compound; symmetry; case; method; remark; ionization potential (IP) [eV]
(010)-oriented ordered In₀.₂₅Al₀.₇₅As₀.₂₅Sb₀.₇₅ surface; Cm; 6.5 Å thick; HSEsol; -; 5.38
(100)-oriented ordered Zr₀.₅Ti₀.₅O₂ surface; P4̄2₁m; 7.1 Å thick; LDA+U; -; 7.66
(112̄0)-oriented KBiSSe surface; R3m; 10.4 Å thick; rMS-RPBEl; -; 4.36
(112̄0)-oriented BaLaNO surface; R3m; 7.5 Å thick; PBEsol; -; 2.19
CaPtH4; Immm; (110) surface, 12.0 Å film; r2SCAN; -; 5.75
ordered GaTe₀.₅Se₀.₅; C2/m; nanosheet, 3-layer-thick film; MS0; -; 5.18
(100)-oriented Pb₄SnSe₅ surface; C2/m; 12.4 Å thick; r²SCAN-L; -; 4.57
(100)-oriented NbVO₅ surface; P4/nmm; 6.8 Å thick; optPBE-vdW; -; 7.88
(010)-oriented RbI₃ surface; Pnma; 13.1 Å thick; PBEsol; -; 5.79
(112̄0)-oriented BaV₂F₆ surface; P3̄1m; 8.3 Å thick; PBEsol; not the ground state; 2.87
(100)-oriented RbLiWO₄ surface; I4̄; 14.4 Å thick; r2SCAN; -; 7.20
(110)-oriented KCuH₂ surface; C2/m; 16.6 Å thick; r2SCAN; -; 3.13
Cu2HfS3; P21/m; (100) surface, 12.1 Å film; PBEsol; -; 4.93
Sr2CaBN3; P4/mmm; (110) surface, 13.0 Å film; LDA; -; 2.93
Hf2SnS6; P-31m; sheet, 1 layer; HSE12s; -; 7.36
(100)-oriented HfO₂ surface; Pmn2₁; 5.1 Å thick; MS1; -; 5.22
ordered Sc₀.₆Ga₀.₄N; -; slab cut parallel to the (001) plane, ~8 Å slab cut parallel to the {110} planes of the cubic parent structure; HISS+SOC; -; 3.41
Y2SSe2; Immm; (010) surface, 8.4 Å film; PBEsol; -; 5.30
SrTe3; P-421m; (100) surface, 7.8 Å film; HSE06; -; 5.70
RhTeCl; -; neutral vacancy on the Rh sublattice in a sheet, periodic cell with 36 atoms; PBEsol; -; 5.27
(101̄0)-oriented β-SrCN₂ surface; -; 6.8 Å thick; HSE06; -; 5.66
Cs2In2As2S; -; (110) film, about 12 Å thick (on the ordered crystal's own axes), with K for the outermost Cs; SCAN+rVV10; -; 3.92
(112̄0)-oriented ordered Ba₀.₅Ca₀.₅As surface; P6̄m2; 9.4 Å thick; HISS+SOC; -; 2.89
InAlSe2; C2/c; (001) surface, 22.1 Å film; HSE06; -; 5.09